Calculated properties

Q: What does GGA-PBEsol give for Ba$_{3}$SrSb$_{4}$O$_{14}$ in Amm2 (remark: doubtful: the cell and its end members may not have kept one structure)?
A: The enthalpy of mixing ΔH$_{mix}$ from the Cmcm end members Sr$_{2}$Sb$_{2}$O$_{7}$ and Ba$_{2}$Sb$_{2}$O$_{7}$ is 2.194 meV/atom.